We ran r2SCAN+rVV10 on a (001) superlattice composed of the perovskites SrTiO$_{3}$ and BaTiO$_{3}$ (1 and 3 cation planes in turn, stress-free, space group Cm) (remark: not checked against measurements) and found that its greatest distance of any O atom from its ideal site is 0.10 Å.
We ran r2SCAN+rVV10 on rutile TiO$_{2}$ codoped with 1 Y_Ti and 1 Ta_Ti per 8 f.u. (energetically most favorable arrangement found, stress-free monoclinic cell (Cm)) (remark: not checked against measurements) and found that its greatest distance of any O atom from its ideal site is 0.25 Å.
When rutile TiO$_{2}$ codoped with 1 Al_Ti and 1 Ta_Ti per 8 f.u. (lowest-energy config. found, fully strained (101) epi film on SnO$_{2}$, SG P1) is calculated with r2SCAN+rVV10 (remark: not checked against measurements; for one orientation of the dopants), the greatest distance of any O atom from its ideal site is 0.10 Å.
We ran r2SCAN+rVV10 on a (111) superlattice composed of the perovskites SrTiO$_{3}$ and SrZrO$_{3}$ (period: 1 + 1 cation planes, stress: zero, space group: P21/c) (remark: not checked against measurements) and found that its greatest distance of any O atom from its ideal site is 0.33 Å.
We ran r2SCAN+rVV10 on SrTiO$_{3}$ (perovskite, 8 f.u. cell, 4 Ba in place of Sr) (one quasi-random cell, (001) film at -2% biaxial strain, space group P42mc) (remark: not checked against measurements; for one orientation of the dopants) and found that its greatest distance of any O atom from its ideal site is 0.08 Å.
When Ruddlesden-Popper Sr2TiO4 with 1 Ba for Sr in 4 formula units (stress-free, space group P4mm) is calculated with r2SCAN+rVV10 (remark: not checked against measurements), the greatest distance of any O atom from its ideal site is 0.07 Å.
We ran r2SCAN+rVV10 on perovskite BaTiO3 with 4 Sn for Ti in 8 formula units (one quasi-random cell, stress-free, space group Cc) (remark: not checked against measurements) and found that its greatest distance of any O atom from its ideal site is 0.08 Å.
When BaTiO$_{3}$ (perovskite, 8 f.u. cell, 5 Hf in place of Ti) (one quasi-random cell, stress-free, space group Amm2) is calculated with r2SCAN+rVV10 (remark: not checked against measurements), the greatest distance of any O atom from its ideal site is 0.09 Å.
When perovskite SrTiO3 with 1 Na for Sr and 1 F for O in 8 formula units (lowest arrangement found, stress-free, space group Cm) is calculated with r2SCAN+rVV10 (remark: not checked against measurements), the greatest distance of any O atom from its ideal site is 0.31 Å and the greatest distance of any F atom from its ideal site is 0.36 Å.
When rutile TiO$_{2}$ codoped with 1 Nd_Ti and 1 Ta_Ti per 8 f.u. (most stable arrangement identified, P1 cell fully relaxed at 0 GPa) is calculated with r2SCAN+rVV10 (remark: not checked against measurements; functionals give different forms of the rutile cell), the greatest distance of any O atom from its ideal site is 0.48 Å.
When BaTiO$_{3}$ (perovskite, 8 f.u. cell, 5 Zr in place of Ti) (one quasi-random cell, stress-free, space group Amm2) is calculated with r2SCAN+rVV10 (remark: not checked against measurements; functionals give different space groups), the greatest distance of any O atom from its ideal site is 0.10 Å.
We ran r2SCAN+rVV10 on perovskite SrTiO$_{3}$ with 2 Y substituting for Sr and 1 Sr vacancy per 8 formula units (most stable configuration found, fully relaxed cell, orthorhombic Pmm2) (remark: not checked against measurements) and found that its greatest distance of any O atom from its ideal site is 0.46 Å.
When Ruddlesden-Popper Sr3Ti2O7 with 2 Al for Ti and 1 O vacancy in 2 formula units (lowest arrangement found, stress-free, space group Cmmm) is calculated with r2SCAN+rVV10 (remark: not checked against measurements), the greatest distance of any O atom from its ideal site is 0.12 Å.
When SrTiO$_{3}$ (perovskite, 8 f.u. cell, 2 Hf in place of Ti) (one quasi-random cell, stress-free, space group Cc) is calculated with r2SCAN+rVV10 (remark: not checked against measurements; functionals give different space groups), the greatest distance of any O atom from its ideal site is 0.45 Å.
We ran r2SCAN+rVV10 on Pb-alloyed RP Sr$_{2}$TiO$_{4}$ (4 Sr → Pb per 4 f.u.) (most stable ordering identified (P21/m), optimized at zero stress) (remark: not checked against measurements) and found that its greatest distance of any O atom from its ideal site is 0.65 Å.
We ran r2SCAN+rVV10 on a (001) superlattice composed of the perovskites SrTiO$_{3}$ and SrSnO$_{3}$ (1 cation planes alternating with 1, P1 cell under zero external stress) (remark: not checked against measurements; its symmetry isn't settled) and found that its greatest distance of any O atom from its ideal site is 0.48 Å.
We ran r2SCAN+rVV10 on perovskite SrTiO3 with 1 Zr for Ti in 4 formula units ((110) film clamped to the lattice of SrRuO3, space group P1) (remark: not checked against measurements; for one orientation of the dopants) and found that its greatest distance of any O atom from its ideal site is 0.36 Å.
We ran r2SCAN+rVV10 on perovskite BaTiO3 with 7 Zr for Ti in 8 formula units (one quasi-random cell, stress-free, space group P1) (remark: not checked against measurements; its symmetry isn't settled) and found that its greatest distance of any O atom from its ideal site is 0.09 Å.
We ran r2SCAN+rVV10 on perovskite SrTiO3 with 3 Ba for Sr in 4 formula units (lowest arrangement found, (001) film at -1% biaxial strain, space group Pm) (remark: not checked against measurements; functionals give different space groups; for one orientation of the dopants) and found that its greatest distance of any O atom from its ideal site is 0.05 Å.
When anatase TiO2 with 2 Al for Ti and 1 Mo for Ti in 16 formula units (lowest arrangement found, stress-free, space group P-4m2) is calculated with r2SCAN+rVV10 (remark: not checked against measurements), the greatest distance of any O atom from its ideal site is 0.10 Å.
When rutile TiO$_{2}$ codoped with 1 La_Ti and 1 P_Ti per 8 f.u. (most stable arrangement identified, P1 cell fully relaxed at 0 GPa) is calculated with r2SCAN+rVV10 (remark: not checked against measurements; the rutile cell is partly reconstructed), the greatest distance of any O atom from its ideal site is 1.05 Å.
When perovskite SrTiO3 with 1 Hf for Ti in 4 formula units ((001) film at +2% biaxial strain, space group P1) is calculated with r2SCAN+rVV10 (remark: not checked against measurements; for one orientation of the dopants), the greatest distance of any O atom from its ideal site is 0.28 Å.
We ran r2SCAN+rVV10 on SrTiO$_{3}$ (perovskite, 8 f.u. cell, 4 Zr in place of Ti) (one quasi-random cell, stress-free, space group Cc) (remark: not checked against measurements) and found that its greatest distance of any O atom from its ideal site is 0.53 Å.
When rutile TiO2 with 1 Sr for Ti and 2 Ta for Ti in 8 formula units (lowest arrangement found, stress-free, space group Cm) is calculated with r2SCAN+rVV10 (remark: not checked against measurements), the greatest distance of any O atom from its ideal site is 0.42 Å.
We ran r2SCAN+rVV10 on W-substituted SrTiO$_{3}$ perovskite (1 W replacing Ti, 1 Sr vacancy, 4-f.u. cell) (most stable arrangement identified, P1 cell fully relaxed at 0 GPa) (remark: not checked against measurements) and found that its greatest distance of any O atom from its ideal site is 0.30 Å.
We ran r2SCAN+rVV10 on SrTiO$_{3}$ (perovskite, 4 f.u. cell, 1 Mg in place of Sr) (stress-free, space group Pm) (remark: not checked against measurements) and found that its greatest distance of any O atom from its ideal site is 0.51 Å.